Calculated properties

formula; case; functional; remark; quadrupole interaction constant C_Q of the ⁷¹Ga nucleus [MHz]; quadrupole asymmetry parameter η
amorphous In-Ga-Zn oxide (In:Ga:Zn = 2:1:2); "Ga atom (bonded to 4 O; 2.73 Å from the defect) at interstitial H (charge +1; as a hydroxyl; nearest metals In at 2.5 Å, Ga at 2.7 Å, In at 2.7 Å, In at 2.9 Å and Ga at 2.9 Å)"; r2SCAN meta-GGA; "such values missed their lab check; a learned potential made the glass"; -18.0; 0.42